* CsSmCdSe<sub>3</sub> (Cmcm): r2SCAN+rVV10 formation energy from the elements -1.6 eV per atom
* VSF<sub>3</sub> (P2<sub>1</sub>/c): r2SCAN+U formation energy from the elements -2.3 eV per atom
* SrCa<sub>5</sub>Te<sub>6</sub> (C2/m): r2SCAN+rVV10 formation energy from the elements -1.9 eV per atom
* SrZrGe<sub>2</sub>O<sub>7</sub> (C2): r2SCAN formation energy from the elements -2.7 eV per atom